{"formula": "gadolinium cobalt aluminum germanide (Gd3CoAl3Ge2)", "sg": "P-62m", "xc": "DFT-r2SCAN", "remark": "metallic, and in good metals electrons carry most of the heat", "Pugh ratio (K/G)": 1.30, "P-wave velocity V_P [km/s]": 5.08, "transverse acoustic velocity [km/s]": 3.13, "mean sound velocity v_m [km/s]": 3.45, "Debye temperature θ_D [K]": 381, "minimum lattice thermal conductivity κ_min [W/m·K]": 0.87}